Calculated properties

Formula & Symmetry & Method & Result \\
\hline
Sr3Ga2O6 & I4/mmm & HSE06 hybrid DFT & calculated direct gap E$_g$^dir 3.60 eV; calculated E$_g$^SOC 2.89 eV \\
Nb$_2$O$_8$ZnZr & No. 3 & HSE06 hybrid DFT & calculated direct gap E$_g$^dir 4.92 eV \\